Computed values

| crystal | space group | functional | result | lab value |
|---|---|---|---|---|
| BeAl2SiN4 | I-4 | DFT (r2SCAN) | crystallographic density Dx 3.26 g/cm3; formation energy ΔEcp relative to the most competing phases 39 meV per atom; cohesive energy Ec 5.83 eV/atom | - |
| yttrium oxytungstate (Y₂WO₆) | P2/c | DFT (r2SCAN) | crystallographic density Dx 6.79 g/cm3; cohesive energy Ec 7.02 eV/atom | Y2WO6 (P21/m): density = 6630 kg/m³ |
| Ga₃SiCN₃ | Pm | DFT (r2SCAN) | crystallographic density Dx 5.48 g/cm3; formation energy ΔEcp relative to the most competing phases 52 meV per atom; cohesive energy Ec 4.99 eV/atom | - |
| lanthanum beryllium silicide La₂Be₃₀Si₃ | P6̄ | DFT (PBEsol) | crystallographic density Dx 2.96 g/cm3; formation energy ΔEcp relative to the most competing phases 44 meV per atom; DOS at the Fermi level 0.12 per eV per atom | - |
| Rb3W2O8 | P2/c | DFT (r2SCAN) | crystallographic density Dx 4.98 g/cm3; formation energy ΔEcp relative to the most competing phases 102 meV per atom; cohesive energy Ec 5.33 eV/atom | - |
| silver cadmium oxide AgCd₃O₄ | Pm3̄m | DFT (r2SCAN) | crystallographic density Dx 8.22 g/cm3; formation energy ΔEcp relative to the most competing phases 21 meV per atom; cohesive energy Ec 3.14 eV/atom; DOS at the Fermi level 0.17 per eV per atom | - |
| SrSiO₂(OH)₂ | Cc | DFT (r2SCAN) | crystallographic density Dx 3.47 g/cm3; formation energy ΔEcp relative to the most competing phases -2 meV per atom; cohesive energy Ec 5.23 eV/atom | - |
| silver mercury cadmium telluride AgHgCdTe₃ | P1̄ | r2SCAN+rVV10 | crystallographic density Dx 7.41 g/cm3; cohesive energy Ec 2.33 eV/atom | - |
| KGaO2 | R-3m | r2SCAN+rVV10 | crystallographic density Dx 4.90 g/cm3; cohesive energy Ec 4.38 eV/atom | KGaO2 (Pbca): density = 3.78 g/cm³ |
| AgWS₂I | P2/c | r2SCAN+rVV10 | crystallographic density Dx 6.72 g/cm3; formation energy ΔEcp relative to the most competing phases 20 meV per atom; cohesive energy Ec 4.47 eV/atom | - |
| LiAlSi2As4 | Pmn21 | DFT (r2SCAN) | crystallographic density Dx 3.73 g/cm3; cohesive energy Ec 3.59 eV/atom | - |
| Co₇Ge₂Si₁₆ | R3̄m | DFT (r2SCAN) | crystallographic density Dx 4.90 g/cm3; formation energy ΔEcp relative to the most competing phases 38 meV per atom; cohesive energy Ec 4.92 eV/atom; DOS at the Fermi level 0.26 per eV per atom | - |
| rubidium lead oxide Rb₇Pb₄O₁₂ | P1̄ | DFT (r2SCAN) | crystallographic density Dx 5.40 g/cm3; formation energy ΔEcp relative to the most competing phases 83 meV per atom; cohesive energy Ec 3.43 eV/atom | - |
| strontium beryllium sulfide SrBeS₂ | I4̄2d | DFT (r2SCAN) | crystallographic density Dx 3.30 g/cm3; formation energy ΔEcp relative to the most competing phases 166 meV per atom; cohesive energy Ec 4.55 eV/atom | - |
| Sr3LaH9 | P4/mmm | DFT (r2SCAN) | crystallographic density Dx 3.60 g/cm3; cohesive energy Ec 2.97 eV/atom | - |
| scandium hafnium nitride ScHf₆N₉ | C2/m | DFT (r2SCAN) | crystallographic density Dx 10.89 g/cm3; formation energy ΔEcp relative to the most competing phases 22 meV per atom; cohesive energy Ec 7.22 eV/atom | - |